Crystal & Symmetry & Case & Method & Remark & Result & experimental value \\
\hline
TaCu5 & P4/mmm & - & rev-vdW-DF2 & - & density of states within about 0.2 eV of the Fermi level 0.494 states/eV per atom & - \\
TaN & P-62m & +3.6% shear strain between [1-100] and [11-20] & r2SCAN & - & density of states within about 0.2 eV of the Fermi level 0.089 states/eV per atom; energy relative to the unstrained cell 7.841 meV/atom; shear stress 6.099 GPa & - \\
NpCo2Ge2 & I4/mmm & - & PBEsol+U & - & density of states within about 0.2 eV of the Fermi level 1.909 states/eV per atom; spin polarisation near the Fermi level 71.40 %; largest spin moment on one atom 3.375 μB & - \\
Ir2PtNi & P4/mmm & - & rVV10 & - & density of states within about 0.2 eV of the Fermi level 1.359 states/eV per atom; mean Fermi velocity 3.442 10⁵ m/s & - \\
SrPdCuGe2 & I-4m2 & - & OFR2 & - & density of states within about 0.2 eV of the Fermi level 0.474 states/eV per atom & - \\
CuZr & Pm-3m & +1.5% uniaxial strain along [111] & WC & - & density of states within about 0.2 eV of the Fermi level 1.355 states/eV per atom; mean Fermi velocity 3.042 10⁵ m/s; energy relative to the unstrained cell 1.667 meV/atom; uniaxial stress, positive in tension 1.950 GPa & - \\
Au3Mg4 & I4/mmm & +3.6% biaxial strain in the (110) plane, other dimensions held & rMS-RPBEl & - & density of states within about 0.2 eV of the Fermi level 0.321 states/eV per atom & - \\
ordered SrIn0.5Ga1.5Ag2 & P-4m2 & - & optB86b-vdW & - & density of states within about 0.2 eV of the Fermi level 0.485 states/eV per atom & - \\
Mo2GaC MAX phase & P63/mmc & - & PBEsol & - & density of states within about 0.2 eV of the Fermi level 0.557 states/eV per atom & - \\
Sc2CuAl3 & P3m1 & - & LDA & - & density of states within about 0.2 eV of the Fermi level 0.613 states/eV per atom & - \\
Ru2RhNi2Pt5 & R-3m & - & r²SCAN-L & - & density of states within about 0.2 eV of the Fermi level 1.529 states/eV per atom & - \\
CoCu2 & P-3m1 & - & PBEsol+SOC & - & density of states within about 0.2 eV of the Fermi level 0.781 states/eV per atom; largest spin moment on one atom 1.490 μB; largest orbital moment on one atom, in size 0.065 μB & - \\
Sc4PtInAlGa & R3m & - & LDA & - & density of states within about 0.2 eV of the Fermi level 0.597 states/eV per atom & - \\
Pt3Cu2 & R-3m & at 5 GPa & HSE06 & - & density of states within about 0.2 eV of the Fermi level 0.467 states/eV per atom & - \\
HfMo4N4 & I4/m & - & OFR2 & - & density of states within about 0.2 eV of the Fermi level 0.455 states/eV per atom & - \\
TiNi4Al5 & P4/mmm & +1% biaxial strain in the (001) plane & HSE12 & - & density of states within about 0.2 eV of the Fermi level 0.242 states/eV per atom & - \\
V3Fe4 & I4/mmm & - & r2SCAN & doubtful & density of states within about 0.2 eV of the Fermi level 0.454 states/eV per atom; spin polarisation near the Fermi level -3.01 %; largest spin moment on one atom 2.407 μB & - \\
YCo5 & P6/mmm & -2% uniaxial strain along [11-20] & PBEsol & - & density of states within about 0.2 eV of the Fermi level 1.550 states/eV per atom; spin polarisation near the Fermi level -76.38 %; largest spin moment on one atom 1.466 μB; energy relative to the unstrained cell 2.476 meV/atom; uniaxial stress, positive in tension -3.173 GPa & unstrained YCo5 (CaCu5 type, P6/mmm): ordered moment 1.74 μB (for Co, neutron diffraction) \\
Co5Al & P-62m & +2% biaxial strain in the (0001) plane, other dimensions held & MS-PBEl & - & density of states within about 0.2 eV of the Fermi level 0.788 states/eV per atom; spin polarisation near the Fermi level -56.75 %; largest spin moment on one atom 1.697 μB & - \\
In3Se4 & R-3m & - & TASK & - & density of states within about 0.2 eV of the Fermi level 0.138 states/eV per atom & - \\
LaNiSn2 & Cmcm & +1.6% biaxial strain in the (001) plane & r2SCAN & - & density of states within about 0.2 eV of the Fermi level 0.446 states/eV per atom; energy relative to the unstrained cell 5.083 meV/atom; mean in-plane stress, positive in tension 2.164 GPa & - \\
Hf5C4Se & R-3m & - & PBEsol & - & density of states within about 0.2 eV of the Fermi level 0.409 states/eV per atom & - \\
Rh4Ni & R-3m & - & BEEF-vdW & - & density of states within about 0.2 eV of the Fermi level 1.447 states/eV per atom; spin polarisation near the Fermi level -13.11 %; largest spin moment on one atom 0.530 μB & - \\
BaSrCuP2 & Cmc21 & +2% biaxial strain in the (001) plane & PBEsol & - & density of states within about 0.2 eV of the Fermi level 0.627 states/eV per atom; energy relative to the unstrained cell 4.925 meV/atom; mean in-plane stress, positive in tension 1.505 GPa & - \\